Simulation summary

compound; space group; functional; bulk modulus [GPa]
FeCoPt2O6; Cmmm; SevenNet-l3i5 (machine-learned potential); 199